Formula & Space group & Case & Method & Remark & ²⁹Si Fermi contact term [MHz] & Anisotropic part b of the silicon-29 hyperfine interaction (where A∥ = a + 2b) [MHz] \\
\hline
4H-SiC & P63mc & Sc on Si's site next to interstitial C, 4H polytype, charge 0, spin 1/2, on the quasi-cubic site of Si, about Cs symmetry, nucleus: Si with 4 C at 1.83 to 1.95 Å, 4.6 Å from the atom with the most spin & r2SCAN on HSE06 geometries & the isotropic part lacks core polarization & -16.0 & -1.90 \\
Si-I & - & substitutional Zn impurity paired with Ni in an interstitial position, charge -1, spin 1/2, about Cs symmetry, nucleus: Si with 4 Si at 2.36 Å, 8.01 Å from the atom with the most spin, mean of 2 alike & r2SCAN on HSE06 geometries & the isotropic part lacks core polarization & -9.82 & -1.70 \\
β-N4Si3 & - & Ge dopant on a Si site paired with a P dopant on a Si site, charge 0, spin 1/2, about C1 symmetry, nucleus: Si with 4 N at 1.74 Å, 4.52 Å from the atom with the most spin & DD-PBE0 on HSE06 geometries & this charge is never the stable one; the isotropic part lacks core polarization & -16.3 & -0.95 \\